Simulation summary

PET-OMAD-S (machine-learned potential) run on InGa5N6 in Cm, #8, +3% isotropic strain within the (001) plane finished: energy relative to the unstrained cell = 19.19 meV/atom, mean in-plane stress, positive in tension = 8.256 GPa
DFT (LDA) run on CaFCl in P4/nmm, #129, +1.5% (001) biaxial strain, out-of-plane dimension fixed finished: energy relative to the unstrained cell = 3.371 meV/atom, mean in-plane stress, positive in tension = 2.298 GPa
MACE-MPA-0 (machine-learned potential) run on Li2TaSbO6 in R3, #146, shear strain of +4.5% between the [0001] and [11-20] directions finished: energy relative to the unstrained cell = 7.501 meV/atom, shear stress = 4.928 GPa
PET-MAD-S 1.6 (machine-learned potential) run on MoAg in Cmmm, +2.25% shear strain between [010] and [100] finished: energy relative to the unstrained cell = 2.345 meV/atom, shear stress = 2.028 GPa
r2SCAN+D3(BJ) run on GeSi2O6 in C222, #21, +2.25% isotropic strain within the (001) plane finished: energy relative to the unstrained cell = 5.583 meV/atom, mean in-plane stress, positive in tension = 2.776 GPa
PET-MAD-S 1.6 (machine-learned potential) run on La2Ir2Ga3Sb3 in Cm, #8, -1% isotropic strain within the (001) plane finished: energy relative to the unstrained cell = 1.956 meV/atom, mean in-plane stress, positive in tension = -1.298 GPa
rev-vdW-DF2 run on TlSbPF in R3m, -0.75% uniaxial strain along [1-100] finished: energy relative to the unstrained cell = 0.159 meV/atom, uniaxial stress, positive in tension = -0.312 GPa
PET-OMat-S (machine-learned potential) run on Ru2PtNi in P4/mmm, #123, uniaxial strain ε = +1.2% along [100] finished: energy relative to the unstrained cell = 1.554 meV/atom, uniaxial stress, positive in tension = 3.047 GPa
GFN1-xTB (tight binding) run on GaAl2P2As in Cm, #8, +3% (001) biaxial strain, out-of-plane dimension fixed finished: energy relative to the unstrained cell = 18.63 meV/atom, mean in-plane stress, positive in tension = 4.223 GPa
SevenNet-l3i5 (machine-learned potential) run on ordered Sn0.25Ge0.25Si0.5O2 in P2/m, #10, -0.75% isotropic strain within the (001) plane finished: energy relative to the unstrained cell = 1.280 meV/atom, mean in-plane stress, positive in tension = -2.895 GPa
DFT-PBEsol run on ordered In0.4Ga0.2Al0.4N in R3m, #160, +1.2% isotropic strain within the (0001) plane finished: energy relative to the unstrained cell = 3.706 meV/atom, mean in-plane stress, positive in tension = 4.023 GPa
EAM (force field) run on NiAg2Al5 in Pmm2, #25, -2.4% isotropic strain within the (001) plane (remark: doubtful: it relaxed to a cell whose proportions differ from the given one's by over 8%) finished: energy relative to the unstrained cell = 8.507 meV/atom, mean in-plane stress, positive in tension = -3.112 GPa